Computed values

Q: What does r²SCAN give for the (110) Cu₂AlBSe₄ surface (space group I-4, no. 82) (outermost layer CuBSe₂, subsurface Se, from the bulk band edges)?
A: The EA is 3.40 eV.

Task: estimate the r²SCAN result for the (111) cubic Laves phase HfFe₂ surface (outermost layer a half-occupied layer of Hf, subsurface Fe).
Answer: work function φ 3.88 eV